Simulation summary

| compound | space group | system | experiment | functional | result |
|---|---|---|---|---|---|
| YBiO2Cl2 | - | nanosheet | - | PBE | EA 3.25 eV |
| Cu | Fm-3m | (110) surface, 7.6 Å film | work function 4.5 eV (single crystal, (110) face, angle-resolved photoemission) | PBEsol+D3(BJ) | work function φ 4.57 eV |
| 4H-gallium(II) selenide | - | nanosheet, N = 2 layers | GaSe (phase not stated): ionisation energy 5.4 eV | HSE06@PBE | valence band maximum below the vacuum level 5.86 eV |
| Hf2ZrGeSi2N8 | C2 | - | - | PBEsol0 | calculated VBM–CBM gap 3.50 eV |